{"formula": "gaseous NbCl5(SMe2)", "xc": "PBE0-D3(BJ)", "shortest Nb-Cl bond length (center to ligand) [Å]": 2.263, "longest center-to-ligand Nb-Cl distance [Å]": 2.338, "central-atom-to-ligand Nb-S distance [Å]": 2.752, "q(Nb) of the central atom, IAO [e]": 1.24, "Bader charge of the central Nb atom [e]": 2.44}
{"formula": "V_OH defect (one H inside an O vacancy) in a-In-Ga-Zn-O with In:Ga:Zn = 1:4:1", "case": "n-type limit (E_F at the CBM), references ½O2 and ½H2", "xc": "DFT-HSE06", "remark": "a learned potential made the glass; not checked against measurements", "standard deviation of the formation energy over sites, charge state +1 [eV]": 0.35}
{"formula": "monoclinic HfO2", "case": "C(O) center, charge +4, at a 3-fold site of O, C1 symmetry, local vibrational mode: the 3rd highest of 3", "xc": "RPBE at r2SCAN's lattice", "remark": "its lab check passed, but had no case like this; may lie within the host's longitudinal optical band", "harmonic wavenumber [1/cm]": 839}
{"formula": "one Cl atom on unsupported pristine monolayer WS2 in the 1H phase", "xc": "transition-state theory on rev-vdW-DF2 on r2SCAN+rVV10 geometries", "remark": "not checked against measurements; the atom probably desorbs more easily than it passes; rough, by a factor of ten or more; no tunnelling", "log10 of the rate constant in s⁻¹ for crossing the barrier through the sheet from the landing site at 25 °C": -127.9, "log10 of the rate constant in s⁻¹ for crossing the barrier through the sheet from the landing site at 400 °C": -50.7}
{"formula": "AlCl3 adsorbed on amorphous Al2O3 with 7.2 F per nm²", "case": "coverage 0.90 per nm², intact", "xc": "r2SCAN+rVV10", "remark": "not checked against measurements; one small patch, and a learned potential made the glass; the surface is metastable, as it has a lower form; a bond of the surface opens", "adsorption energy with respect to 1/2 Al2Cl6(g) [eV]": -1.25}
{"formula": "hydrogenated amorphous silicon nitride (SiN:H) with 20% H (modelled as Si44N62H26)", "case": "reaction Si-H + H2 → Si-H + H2 of one molecule with one Si-H bond, at one 1.48 Å bond picked for a low transition state, with the attacked Si bonded to 1 H and 3 N, and the leaving H to 1 Si", "xc": "rev-vdW-DF2 on r2SCAN+rVV10 geometries", "remark": "not checked against measurements; the glass is a bond-switching model", "pre-reactive complex energy relative to the separated reactants (free molecule and empty glass) [eV]": -0.19}
{"formula": "CoI(CO)⁻ formation through loss of neutral CO in DEA to gaseous CoI(CO)2", "xc": "r2SCAN-D4//ωB97X-D3(BJ)", "remark": "not checked against measurements", "thermochemical onset at 0 K [eV]": -0.75}
{"formula": "Cl⁻ formation from gaseous HfCl2(OH) by electron-induced ion-pair dissociation, leaving HfCl(OH)⁺", "xc": "CCSD(T)//ωB97X-D3(BJ)", "remark": "not checked against measurements", "thermochemical onset at 0 K [eV]": 8.70}